First-principles data

crystal & symmetry & case & method & remark & result \\
\hline
Nb$_{5}$As (niobium arsenide) & Cmmm, no. 65 & - & PET-OMat-S (machine-learned potential) & without LO-TO splitting & maximum zone-center phonon frequency (no LO-TO splitting) 246 cm⁻¹ \\
TlC4O2F2 & P-1 & - & GGA-PBEsol & doubtful & hole eff. mass (directional harmonic avg.) 2.873 m_0 \\
Au$_{4}$InSb$_{3}$ (gold indium antimonide) & Cmmm, no. 65 & - & GGA-PBEsol & - & formation energy per atom -0.08 eV/atom \\
AuGa$_{2}$Sb$_{3}$As$_{6}$ & P3m1, no. 156 & - & HSE06+D3(BJ) & - & calculated bandgap energy 0.00 eV \\
Ti-Ru-Fe compound Ti$_{4}$RuFe$_{3}$ & I4/mmm, no. 139 & I4/mmm order with 50% unlike pairs & PET-OMat-S (machine-learned potential) & - & B$_{0}$ 183 GPa \\
Cs$_{2}$SrS$_{2}$O$_{8}$ & R-3m, no. 166 & - & SevenNet-l3i5 (machine-learned potential) & - & mean atomic volume 17.6 Å³ per atom \\
CS$_{2}$ (carbon bisulfide) & R-3m, no. 166 & - & HSE06+D3 & - & elastic stiffness c13 0.01 GPa; elastic stiffness c33 20.10 GPa; elastic stiffness c44 0.62 GPa; Poisson's ratio (Voigt–Reuss–Hill average) 0.341 \\
C2H4Sb4 & P21/c & - & r2SCAN+rVV10 & doubtful: it includes the strain energy of another functional's geometry & formation energy per atom 0.70 eV/atom \\
Au-Pb compound Au$_{2}$Pb$_{5}$ & R-3m, no. 166 & at 1.5 GPa & GGA-PBEsol & - & density of states within about 0.2 eV of the Fermi energy 0.509 states/eV per atom \\
Ni4VSi3 & Cmm2 & - & HSE & - & density of states within about 0.2 eV of the Fermi energy 0.368 states/eV per atom \\
CsFeF$_{6}$ (cesium iron fluoride) & R-3m, no. 166 & - & SevenNet-0 (machine-learned potential) & - & B$_{0}$ 10 GPa \\
PbCdSTe & R3m, no. 160 & - & HSE & - & mean atomic volume 27.1 Å³ per atom \\